Simulation summary

Re2GaAlSi2 in #99 / r²SCAN / rigidity modulus 177 GPa / modulus of elasticity 420 GPa